PbBa₅P₂ [I4/mcm]; r2SCAN+rVV10; calculated band-gap energy 0.08 eV
C4H12N6O4S2 [C2/c]; r2SCAN+rVV10; hole effective mass along the b axis 2.3 mₑ; hole effective mass along the c axis 3.5 mₑ
PdCaSi [Pnma]; DFT (r2SCAN); electronic density of states at the Fermi level N(E_F) 0.48 per eV per atom
Pd₃Ni₅ [P4/mmm]; DFT (r2SCAN); L* value 86; a* 1; b* 2; chroma in the CIE L*a*b* colour space 2
AgPt₂Y₅ [I4/mcm]; DFT (r2SCAN); Bader volume averaged over Y sites 18.8 Å³; Bader volume averaged over Pt sites 34.2 Å³; Bader volume averaged over Ag sites 39.3 Å³
RbNa2Fe3(P2O7)2Cl [C2/c]; r2SCAN+U; net magnetic moment μ 0.00 μB per atom
RuFeV₄ [P4/mmm]; DFT (r2SCAN); elastic constant C11 322 GPa; elastic constant C12 124 GPa; elastic constant C13 101 GPa; elastic constant C33 339 GPa; elastic constant C44 93.3 GPa; elastic constant C66 85.9 GPa
AgTi4S8 [R-3m]; DFT (r2SCAN); interband ε_2 at 3 eV 4.6; interband ε_2 at 5 eV 8.2
SmPN3 [C2/c]; DFT (r2SCAN); energy separation between the two highest valence bands 0.00 eV
Li₃SbS₄ [I-42m]; DFT (r2SCAN); effective mass of conduction electrons within the a–b plane 0.85 mₑ; effective electron mass in the c direction 4.0 mₑ
IrPt₂Se₆ [C2/m]; r2SCAN+rVV10; 5d-projected electron count per Pt site in the occupied bands 8.4; centre of gravity of the occupied Pt 5d states with respect to the Fermi energy -3.98 eV; 5d-projected electron count per Ir site in the occupied bands 7.6; centre of gravity of the occupied Ir 5d states with respect to the Fermi energy -2.58 eV; 4p-projected electron count per Se site in the occupied bands 4.3; centre of gravity of the occupied Se 4p states with respect to the Fermi energy -3.40 eV
K2Ni(NO3)4 [Cc]; r2SCAN+U; absolute difference between majority- and minority-spin VBM energies 0.18 eV; CBM offset between the two spin channels 0.01 eV